Calculated properties

Sb_O in LaYO₄ (Cm, No. 8) was studied in the study of a defect (r²SCAN, against HSE06's band edges), where its defect's formation energy in mid-gap, under the growth that favours it equals 9.60 eV.

Within the study of a defect (r²SCAN+rVV10, against HSE06's band edges), Ag_Mg in Sn₂BeMgAs₄ (I4̄, No. 82) is found to have a defect's formation energy in mid-gap, under the growth that favours it of 0.57 eV and a defect's formation energy in mid-gap on its cheapest site, under the growth that favours it of 0.57 eV.